Computed values

Task: estimate the SCAN result for SnPbSe2 (P4/mmm, tetragonal) (remark: doubtful: it includes the strain energy of another functional's geometry).
Answer: ΔH_mix relative to PbSe (Fm-3m) and SnSe (Fm-3m) 6.395 meV/atom

Q: What does r²SCAN give for Sn3PbSe4 (Pm-3m, cubic)?
A: The ΔH_mix relative to PbSe (Fm-3m) and SnSe (Fm-3m) is 6.203 meV/atom.

Task: estimate the PBE0 result for SnPb3Se4 (Pm-3m, cubic) (remark: doubtful: it includes the strain energy of another functional's geometry).
Answer: ΔH_mix relative to PbSe (Fm-3m) and SnSe (Fm-3m) 22.20 meV/atom